First-principles data

When the gas-phase ion-pair formation e⁻ + GeCl(OH)2 → Ge(OH)2⁺ + Cl⁻ + e⁻ is calculated with ωB97M-V//ωB97X-D3(BJ) (remark: not checked against measurements), the thermochemical threshold energy at 0 K is 7.92 eV.

When the gas-phase electron-impact dissociative ionization e + NOI → NO⁺ + I + 2e is calculated with B2GP-PLYP-D3(BJ)//ωB97X-D3(BJ) (remark: not checked against measurements), the thermochemical threshold energy at 0 K is 9.89 eV.

When dissociative electron attachment to gas-phase VCl3I yielding Cl⁻ and VCl2I is calculated with PBE0-D3(BJ)//ωB97X-D3(BJ) (remark: not checked against measurements), the thermochemical threshold energy at 0 K is -0.45 eV.

We ran CCSD(T)//ωB97X-D3(BJ) on dissociative electron ionisation of isolated RuO2H2 to Ru(O)H2⁺ + O + 2e⁻ (cation rearranged) (remark: not checked against measurements; a large triples correction) and found that its thermochemical threshold energy at 0 K is 13.79 eV.

When the gas-phase ion-pair formation e⁻ + InH2(OMe) → InH2⁺ + OCH3⁻ + e⁻ is calculated with PBE0-D3(BJ)//ωB97X-D3(BJ) (remark: not checked against measurements), the thermochemical threshold energy at 0 K is 8.45 eV.

When the gas-phase dissociative ionization e⁻ + iPrOH → CH3CH(CH2)OH + H⁺ + 2 e⁻ (parent molecule: isopropanol) is calculated with B2GP-PLYP-D3(BJ)//ωB97X-D3(BJ) (remark: this method's mean absolute error is over its lab check's limit), the thermochemical threshold energy at 0 K is 17.82 eV.

We ran r2SCAN-D4//ωB97X-D3(BJ) on the process PtF(g) + e⁻ → Pt⁺(g) + F(g) + 2e⁻ (remark: not checked against measurements; includes a large, rough spin-orbit shift) and found that its thermochemical threshold energy at 0 K is 12.79 eV.

When the gas-phase dissociative ionization e⁻ + Ga(allyl)3 → Ga(allyl)2 + allyl⁺ + 2 e⁻ is calculated with PBE0-D3(BJ)//ωB97X-D3(BJ) (remark: not checked against measurements), the thermochemical threshold energy at 0 K is 10.48 eV.

When gas-phase CF3⁺ formation via e⁻ + CF3SF5 → SF5 + CF3⁺ + 2e⁻ (parent molecule: trifluoromethylsulfur pentafluoride) is calculated with ωB97M-V//ωB97X-D3(BJ) (remark: not checked against measurements), the thermochemical threshold energy at 0 K is 11.72 eV.

When the gas-phase dissociative electron attachment e⁻ + CuH(acac) → Cu(acac)⁻ + H (acac: acetylacetonato) is calculated with PBE0-D3(BJ)//ωB97X-D3(BJ) (remark: not checked against measurements; the double hybrid and the other functionals disagree), the thermochemical threshold energy at 0 K is 1.53 eV.

When the gas-phase dissociative electron attachment e⁻ + Ru(OMe)3 → Ru(OMe)2 + OCH3⁻ is calculated with B2GP-PLYP-D3(BJ)//ωB97X-D3(BJ) (remark: not checked against measurements), the thermochemical threshold energy at 0 K is 1.41 eV.

When the gas-phase dissociative ionization e⁻ + SnCl2(NH2) → SnCl(NH2) + Cl⁺ + 2 e⁻ is calculated with PBE0-D3(BJ)//ωB97X-D3(BJ) (remark: not checked against measurements), the thermochemical threshold energy at 0 K is 15.00 eV.

We ran B2GP-PLYP-D3(BJ)//ωB97X-D3(BJ) on gas-phase negative ion formation via e⁻ + POCl3 → PCl3⁻ + O (remark: not checked against measurements) and found that its thermochemical threshold energy at 0 K is 3.87 eV.

We ran ωB97M-V//ωB97X-D3(BJ) on the gas-phase ion-pair formation e⁻ + PhNHMe → C6H6N⁺ (SMILES [NH]c1ccccc1) + CH3⁻ + e⁻ (parent molecule: N-methylaniline) (remark: not checked against measurements) and found that its thermochemical threshold energy at 0 K is 11.02 eV.

When the gas-phase dissociative electron attachment e⁻ + LaF2 → LaF⁻ + F is calculated with ωB97M-V//ωB97X-D3(BJ) (remark: not checked against measurements), the thermochemical threshold energy at 0 K is 5.95 eV.

When the gas-phase dipolar dissociation e⁻ + CrBr → Cr⁺ + Br⁻ + e⁻ is calculated with CCSD(T)//ωB97X-D3(BJ) (remark: not checked against measurements), the thermochemical threshold energy at 0 K is 6.83 eV.

We ran B2GP-PLYP-D3(BJ)//ωB97X-D3(BJ) on the gas-phase ion-pair formation e⁻ + RuF2Cl → RuF2⁺ + Cl⁻ + e⁻ (remark: not checked against measurements) and found that its thermochemical threshold energy at 0 K is 9.27 eV.

We ran B2GP-PLYP-D3(BJ)//ωB97X-D3(BJ) on gas-phase negative ion formation via e⁻ + RhH(PF3)2 → Rh(PF3)2⁻ + H (remark: not checked against measurements) and found that its thermochemical threshold energy at 0 K is -0.12 eV.

When the gas-phase dissociative ionization e⁻ + GeHCl2 → GeCl2⁺ + H + 2 e⁻ is calculated with r2SCAN-D4//ωB97X-D3(BJ) (remark: not checked against measurements), the thermochemical threshold energy at 0 K is 11.40 eV.

We ran B2GP-PLYP-D3(BJ)//ωB97X-D3(BJ) on the gas-phase dissociative electron attachment e⁻ + TiCp(OMe)3 → TiCp(OMe)2⁻ + OCH3 (remark: not checked against measurements; a ground state's spin is unsure) and found that its thermochemical threshold energy at 0 K is 3.91 eV.

We ran B2GP-PLYP-D3(BJ)//ωB97X-D3(BJ) on the gas-phase dissociative ionization e⁻ + CuF(vtms) → Cu(vtms) + F⁺ + 2 e⁻ (vtms: vinyltrimethylsilane) (remark: not checked against measurements) and found that its thermochemical threshold energy at 0 K is 23.23 eV.

We ran PBE0-D3(BJ)//ωB97X-D3(BJ) on the gas-phase dissociative electron attachment e⁻ + GaO(OH) → GaO⁻ + OH (remark: not checked against measurements) and found that its thermochemical threshold energy at 0 K is 1.20 eV.

We ran ωB97M-V//ωB97X-D3(BJ) on the ionizing collision of an electron with a free SiCl3I molecule producing SiCl2I + Cl⁺ + 2e (remark: not checked against measurements) and found that its thermochemical threshold energy at 0 K is 17.59 eV.

When the gas-phase ion-pair formation e⁻ + PH2Ph → PH2⁻ + Ph⁺ + e⁻ is calculated with ωB97M-V//ωB97X-D3(BJ) (remark: not checked against measurements), the thermochemical threshold energy at 0 K is 10.39 eV.

When the gas-phase dissociative ionization e⁻ + Al(CH2SiMe3)Cl2 → AlCl2⁺ + CH2SiMe3 + 2 e⁻ is calculated with PBE0-D3(BJ)//ωB97X-D3(BJ) (remark: not checked against measurements), the thermochemical threshold energy at 0 K is 11.48 eV.

When gas-phase negative ion formation via e⁻ + OsOCl3 → OsCl3⁻ + O is calculated with PBE0-D3(BJ)//ωB97X-D3(BJ) (remark: not checked against measurements), the thermochemical threshold energy at 0 K is 2.19 eV.

When the gas-phase dipolar dissociation e⁻ + VO → V⁺ + O⁻ + e⁻ is calculated with CCSD(T)//ωB97X-D3(BJ) (remark: not checked against measurements; some of this molecule's thresholds have a large triples correction), the thermochemical threshold energy at 0 K is 11.96 eV.

When the gas-phase ion-pair formation e⁻ + RuF2(NH2) → RuF2⁻ + NH2⁺ + e⁻ is calculated with B2GP-PLYP-D3(BJ)//ωB97X-D3(BJ) (remark: not checked against measurements; a ground state's spin is unsure), the thermochemical threshold energy at 0 K is 11.19 eV.

We ran CCSD(T)//ωB97X-D3(BJ) on the gas-phase dissociative electron attachment e⁻ + AlH3(NEtMe2) → AlH2(NEtMe2)⁻ + H (remark: not checked against measurements) and found that its thermochemical threshold energy at 0 K is 3.47 eV.

When the ionizing collision of an electron with a free GeCl(NH2) molecule producing Ge(NH2) + Cl⁺ + 2e is calculated with ωB97M-V//ωB97X-D3(BJ) (remark: not checked against measurements), the thermochemical threshold energy at 0 K is 17.18 eV.

We ran CCSD(T)//ωB97X-D3(BJ) on the gas-phase ion-pair formation e⁻ + tmeda → (CH3)2NCH2CH2N(CH2)CH3⁺ + H⁻ + e⁻ (parent molecule: tetramethylethylenediamine) (remark: not checked against measurements) and found that its thermochemical threshold energy at 0 K is 8.26 eV.

We ran B2GP-PLYP-D3(BJ)//ωB97X-D3(BJ) on the gas-phase dissociative electron attachment e⁻ + GeMe3(vinyl) → GeMe3 + C2H3⁻ (remark: not checked against measurements) and found that its thermochemical threshold energy at 0 K is 3.20 eV.